Calculated properties

Task: estimate the HSE06 result for H interstitial in amorphous In-Si-O (In:Si = 14:1) (mean over sites, Fermi level at the conduction band minimum, against ½H2) (remark: a learned potential made the glass; not checked against measurements; some of its traps are shallow in r2SCAN, and may ionise in a larger cell).
Answer: formation energy (charge -1) 1.19 eV

Q: What does HSE06 on r²SCAN geometries give for an O atom (bonded to 3 Ga; 2.85 Å from the defect) at interstitial H (charge +1; as a hydroxyl; nearest metals Zn at 2.3 Å, Ga at 2.4 Å, Zn at 2.5 Å, Ga at 2.7 Å and Ga at 3.2 Å) in gallium zinc oxide (amorphous, 2 Ga per 1 Zn) (remark: such values missed their lab check; a learned potential made the glass; includes a lasting rearrangement of the glass)?
A: The quadrupole coupling C_Q of ¹⁷O is 6.41 MHz.